Simulation summary

r2SCAN ΔSCF on r2SCAN+rVV10 geometries run on hydroxylated monoclinic HfO2(-111), with 2.3 terminal OH and 2.3 bridging OH per nm², O atom (bonded to C and Hf, and to Hf of the surface) of intact adsorbed Hf(MeCp)2Me(OMe), coverage 0.76 per nm² (remark: not checked against measurements) finished: core-level O 1s binding-energy shift (relative to O bonded to C and Hf in gaseous Hf(MeCp)2Me(OMe)) = 0.14 eV, initial-state part of the O 1s shift (relative to O bonded to C and Hf in gaseous Hf(MeCp)2Me(OMe)) = 1.20 eV, final-state (screening) part of the O 1s shift (relative to O bonded to C and Hf in gaseous Hf(MeCp)2Me(OMe)) = -1.06 eV
HSE run on an O vacancy near the interface of amorphous Al2O3 on amorphous InGaZnO4, 5.1 Å into the amorphous InGaZnO4 from interface 2, at a site bonded to 2 In + 2 Zn (remark: one site in one model) finished: total spin magnetic moment (q = +2) = 0.00 μ_B, shortest Zn-In internuclear distance across the vacancy with the defect in charge state +2 = 3.54 Å
HISS run on C dangling bond (backed by three Si, a C adatom on the hollow site) near the interface of SiO2 on the polar faces of 4H-SiC (model 4), 0.5 Å into the amorphous SiO2 from interface 1, the Si face, (0001), of 4H-SiC against SiO2, total charge 0, reaction: C• + H2 → C-H + H (remark: one path at one site in one model; the released atom ends up bonded, not free; the same calculation in HSE06 missed its lab check) finished: forward energy barrier = 0.51 eV, Ea,rev = 3.05 eV, EFS − EIS = -2.54 eV
TASK run on Hf_i near the m-HfO2(001)/a-SiO2 interface, depth of 1.1 Å in amorphous SiO2 from interface 2, 5 O neighbor(s) in charge state +4, 6 O neighbor(s) in charge state -2 (remark: one site in one model; a metastable level in HSE06; includes a wider rearrangement of the stack; the defect moves or rebonds away from this site; the same calculation in HSE06 missed its lab check) finished: (+3/+2) charge transition level above the VBM of monoclinic HfO2 = 2.48 eV, (+2/+1) charge transition level above the VBM of monoclinic HfO2 = 4.13 eV, (+1/0) charge transition level above the VBM of monoclinic HfO2 = 3.38 eV, (-1/-2) charge transition level above the VBM of monoclinic HfO2 = 5.13 eV
transition-state theory on HSE06-D3(BJ)//r2SCAN+rVV10 run on amorphous Al2O3 with 7.2 OH per 100 Å² of surface, reaction CH3S* + H* → MeSH at a full inhibitor layer of methanethiol (bound by MeSH + OH* → CH3S* + H2O; 4.5 per nm²), in-plane cell area 1.11 nm² (remark: r2SCAN+rVV10 missed its lab check on layers' densities and losses; an unconfirmed saddle; one patch of a glass that a learned potential made; the slab has a lower form; with estimated vibrations) finished: log10(r_net / s⁻¹) per site at 150 °C, competing reactions neglected = -3.7, log10(r_net / s⁻¹) per site at 250 °C, competing reactions neglected = 0.3, log10(r_net / s⁻¹) per site at 350 °C, competing reactions neglected = 2.9, log10(r_net / s⁻¹) per site at 450 °C, competing reactions neglected = 4.8
HSE06 + transition-state theory with a kT/h prefactor run on O vacancy near the interface of SiO2 on relaxed Si0.25Ge0.75(001), 0.1 Å into the Si0.25Ge0.75 from interface 1, total charge 0, reaction: Si-Si + H2O → Si-OH + H-Si (remark: one path at one site in one model; not checked against measurements) finished: lg(kf/s⁻¹), ZPE-corrected, at 125 °C = -12.9, lg(kf/s⁻¹), ZPE-corrected, at 400 °C = -2.1, log10 of the ZPE-corrected reverse rate constant in s⁻¹ at 125 °C = -10.3, log10 of the ZPE-corrected reverse rate constant in s⁻¹ at 400 °C = -0.6
HSE06-D3(BJ)//r2SCAN+rVV10 run on SiO2 (amorphous, OH surface density 4.1/nm²), etch step (*O)3SiF + NH3(g) → (*O)2SiF(NH2) + *OH (NH3 breaking the Si-O back bond), 1.45 nm² slab cell, reaction at the Si with starting bonds of 1.58 Å to F and 1.60, 1.61 and 1.63 Å to O, of which the 1.61 Å one is cleaved (remark: one patch of a glass that a learned potential made; one site of one small amorphous model; the reference surface relaxed to a lower form; the surface is metastable, as it has a lower form) finished: calculated electronic band gap of the thin slab prior to the step, with surface states included = 7.32 eV, vacuum-referenced highest occupied eigenvalue of the slab prior to the step = -9.17 eV, LUMO level of the slab before the etch step (E_vac = 0) = -1.85 eV, calculated electronic band gap of the product-adsorbed thin slab, with surface states included = 7.18 eV
PBEsol on r2SCAN+rVV10 geometries run on (111)-stacked superlattice of perovskite-structured SrTiO3 and CaHfO3, 2 and 2 cation planes in turn, stress-free, space group R3, pseudocubic axes a ≤ b ≤ c (remark: not checked against measurements) finished: mean Born dynamical charge of oxygen in the a direction = -2.83 e, average Born effective charge of O along the b axis = -2.84 e, mean cc component of the Born effective charge tensor of O = -2.84 e
r2SCAN+rVV10 run on Be-doped tetragonal (P42/nmc) Hf0.5Zr0.5O2 with Be on 3.12% of cation sites and compensating vacancies on 1.56% of O sites, film constrained in plane to the (001) net of the polar phase, biaxially strained by +2%, own lowest-energy orientation, alloy modeled by one Zr16Hf15BeO63 SQS (remark: this method missed its lab check; the tetragonal cell is distorted, and is tetragonal only on average; functionals disagree widely) finished: one third of the trace of the static dielectric tensor at fixed strain = 34.3, static εzz at fixed strain, z along the film normal and the fourfold axis normal to z = 38.4, ε_min^S (static, smallest principal value) = 19.4, second-largest principal static permittivity at constant strain = 34.5, maximum principal static dielectric constant, strain-clamped = 49.0
transition-state theory on r2SCAN+rVV10 (no better than guessing on published processes) run on bare W(110) versus amorphous Si3N4 with 4.3 NH2 and 4.3 NH per nm², initial uptake of Mo(CO)6 after the inhibitor butyltrihydroxysilane (100 Pa; a full layer wherever it stays), partial pressure of the precursor: 10 Pa (remark: this method missed its lab check on sticking probabilities; first steps on ideal surfaces, not a film's selectivity; one patch of a glass that a learned potential made; the slab has a lower form; this approach missed its lab check on selectivity; uptake on Si3N4 is rough; uptake on W(110) may be too low) finished: log10 uptake rate on W(110) minus log10 uptake rate on Si3N4 at 150 °C = -34.5, log10 uptake rate on W(110) minus log10 uptake rate on Si3N4 at 250 °C = -28.3, log10 uptake rate on W(110) minus log10 uptake rate on Si3N4 at 350 °C = -24.1
DD-PBE0 on HSE06 geometries run on GaN, Al_Ga–N_i complex, charge +1, spin 1, about Cs symmetry, nucleus: N with 1 N at 1.26 Å, 1 Al at 1.90 Å and 1 Ga at 1.98 Å, part of the defect, 1.26 Å from the atom with the most spin finished: ¹⁴N isotropic hyperfine coupling constant = 8.54 MHz, dipolar hyperfine coupling T of ¹⁴N (A∥ = A_iso + 2T) = 11.9 MHz, ¹⁴N nuclear quadrupole coupling constant = -0.88 MHz, ∫(ρ↑ − ρ↓) dV over the atom's Voronoi cell = 0.799 electrons
PBEsol ΔSCF on r2SCAN+rVV10 geometries run on pristine Rh(111), C atom (in C5O5W; bonded to O and W, and to Rh of the surface; one of 2 alike) of the adsorbed product of the step W(CO)5* → W(CO)4* + CO* (earlier: W(CO)6 dissociates at its bond to CO), surface coverage 1.01 nm⁻² (remark: its lab check passed, but had no case like this; the product may have lower forms) finished: C 1s binding energy (referenced to the Fermi level, calibrated to one measured line) = 285.48 eV